First-principles data

When SrNiAs2 in Cmcm, No. 63 is calculated with DFT-HSE06, the theoretical VBM–CBM gap is 0.0 eV. We ran DFT-HSE06 on a Co2NiSi3(11-20) slab in P-3m1, No. 164 (film thickness 7.8 Å) (remark: doubtful: it includes the strain energy of another functional's geometry) and found that its surface energy γ is 1.0 J m-2. When a Re-for-Mg substitution (Re_{Mg}) in cubic Mg2Ge (1/16 substitution) is calculated with DFT-r2SCAN, the substitutional energy is 3.7 eV. When a Sc2MnGe2(100) slab in P4/mbm, No. 127 (film thickness 13.0 Å) is calculated with r²SCAN+rVV10 (remark: not the ground state), the magnetic moment per atom is 0.8 μB/atom.